Computed values

Within WC, the (11-20) surface of Mg2PbS3 [P-3m1] (3.8 Å film) is found to have a calculated band gap Eg of 2.61 eV. The (110) surface plane of W2PtPd3 intermetallic [Pmm2] (4.5 Å thin film) was studied in hybrid DFT (HSE06), where its calculated band gap Eg equals 0.00 eV. Within DFT (PBEsol), the (100) surface plane of NiIn2 intermetallic [Fddd] (7.9 Å thin film) is found to have a calculated band gap Eg of 0.00 eV. Within HSE06+D3(BJ), a sheet of NbSn2S6 [P-31m] (1 layer) is found to have a calculated band gap Eg of 0.00 eV. Within HISS, ScIrO4 (scandium iridium oxide) [P21/c] (remark: doubtful) is found to have a calculated band gap Eg of 0.22 eV. BaPd2Ga [P63/mmc] was studied in HISS, where its calculated band gap Eg equals 0.00 eV. Within HSE12, MgCdSSe [P3m1] is found to have a calculated band gap Eg of 3.09 eV. Within TASK, YIr2P2 (yttrium iridium phosphide) [P4/nmm] is found to have a calculated band gap Eg of 0.00 eV. Pb2CdSeTe2(110) [C2/m] (4.2 Å thin film) was studied in hybrid DFT (HSE06), where its calculated band gap Eg equals 2.06 eV. Within r²SCAN+D3(BJ), a sheet of USeO5 [P21/m] (1 layer) is found to have a calculated band gap Eg of 2.53 eV. Within WC, a (11-20)-oriented film of Ca2SF2 (thickness t ≈ 10 Å (ordered-cell indices)) is found to have a calculated band gap Eg of 3.18 eV. Within hybrid DFT (HSE06), the (110) surface plane of ZrCu2Zn intermetallic [Fm-3m] (10.8 Å thin film) is found to have a calculated band gap Eg of 0.00 eV.